amorphous InGaZnO4 (cooled at 270 K/ps), O atom (of a hydroxyl; neighbours Zn at 2.05 Å (which has 4 O), Ga at 2.06 Å (5 O), In at 2.59 Å (6 O); H at 0.976 Å; 0.98 Å from the defect) at interstitial H (charge +1; as a hydroxyl; nearest metals Ga at 2.4 Å, Zn at 2.5 Å, Zn at 2.6 Å, In at 2.9 Å and Zn at 2.9 Å); r²SCAN with half a core hole (remark: such values missed their lab check; a learned potential made the glass; includes a lasting rearrangement of the glass); defect-induced shift of the same atom's O K-edge onset: 1.65 eV; shift in the center of gravity of the O K-edge absorption relative to the same atom without the defect: 1.33 eV